According to PBE+D3(BJ), a sheet of GeSSe (remark: doubtful) has an E_vac − E_VBM of 5.95 eV.

At the PET-OMat-S (machine-learned potential) level, monoclinic CoPdPtNi2 in Pc (2:2 superlattice) shows a compression modulus of 196 GPa.

At the r²SCAN+rVV10 level, a sheet of PtClBr (two layers, turned 180°, Br over Br) shows an electronic density of states near the Fermi level (within about 0.2 eV) of 1.879 states/eV per atom.

At the DFT (LDA) level, orthorhombic AgAuCuIn in Pmm2 (2:2 superlattice) shows a calculated band gap E_g of 0.00 eV.

According to r²SCAN+rVV10, a 2D sheet of MoSe2 has an electron affinity of 3.86 eV.

According to PET-OMat-S (machine-learned potential), monoclinic TiWV2O8 in P2 (1:1 superlattice) has a cell volume per atom of 11.0 Å³ per atom.

According to optB88-vdW, a sheet of CaCl2 has an E_vac − E_VBM of 8.35 eV.

At the DFT (LDA) level, a 2D sheet of ordered GaSe0.5S0.5 (bilayer, 180° twist, S on top of Se) shows a calculated band gap E_g of 1.64 eV.

At the DFT (PBE) level, tetragonal GeSi2 in I41/amd shows an enthalpy of formation of 0.03 eV per atom.

At the Stillinger-Weber (force field) level, orthorhombic ordered Cd0.5Hg0.5Se0.25S0.25Te0.5 in Pmm2 (1:1 superlattice) shows a Voigt–Reuss–Hill shear modulus of 20.39 GPa and an E_VRH of 53.60 GPa.

At the DFT (r2SCAN) level, Mo2Ni2Cu2AlIr in Pmmm (1 + 1 superlattice) shows an electronic density of states near the Fermi level (within about 0.4 eV) of 0.929 states/eV per atom.

According to DFT (r2SCAN), orthorhombic V2NbCN2 in Amm2 has an enthalpy of formation of -0.85 eV per atom.